DFT results

InGaZnO4 in the amorphous state, In atom (neighbours O at 2.11, 2.13, 2.17 and 2.23 Å; H at 1.79 Å; nearest metal Zn at 3.02 Å; 1.79 Å from the defect) at an O vacancy with one H 2.3 Å away (charge -1; as H on metal; the missing O was bonded to 3 In and 1 Ga; the metals nearest to the vacant site are In at 1.9 Å, In at 1.9 Å, Ga at 2.1 Å, In at 2.6 Å and Ga at 3.6 Å) by r²SCAN (remark: such values missed their lab check, which had only other elements; a learned potential made the glass; it may ionize in a larger cell; metals trap two of the electrons, and in HSE06 such forms are almost never as stable as charge +1) => ¹¹⁵In quadrupolar coupling constant C_Q 243 MHz, electric-field-gradient (EFG) asymmetry η 0.78
bare Mo(110), band of the antisymmetric Mo-N stretch of N bonded to C and three Mo (the lower in wavenumber of 2 such; one mode per cell) at the reacting site after the step NMe2* → NMe* + CH3* (earlier: NMe2 is adsorbed alone), 1.1 nm² cell by r2SCAN+rVV10 (remark: the product may have lower forms) => average interatomic distance in the bonds that stretch 2.115 angstrom, Cartesian interatomic force constant along the bond 7.0 eV/Å²
α-cristobalite SiO2(101) with 4.9 single silanols per nm², band of the torsion of OH bonded to Si (mixed with the C-O stretch of O bonded to Al and C; Al-O stretch of O bonded to Al and C; the higher in wavenumber of 2 such; one mode per cell) at the reacting site after the step O-SiMe3* + AlMe2(OiPr) → O-AlMe(OiPr)* + SiMe4 (earlier: SiMe3(NMe2) binds at O-H and loses NMe2 as HNMe2), 1.6 nm² cell by r2SCAN+rVV10 (remark: the product may have lower forms) => contrib. of named motion to band 29 %
oxygen vacancy near the a-SiO2/a-InGaZnO4 interface, within a-SiO2, 5.6 Å beyond interface 1, first shell of 2 Si by HSE06 (remark: one site in one model; one charge is only metastable; a lower state of another sort isn't counted; not converged with the cell's size; this method missed its lab check) => +2/+1 trap level above the valence band edge of amorphous InGaZnO4 3.46 eV, energy from the +2/+1 transition level up to the amorphous InGaZnO4 CBM -0.83 eV, +2/+1 trap level above the valence band edge of amorphous SiO2 4.21 eV, energy from the +2/+1 transition level up to the amorphous SiO2 CBM 3.26 eV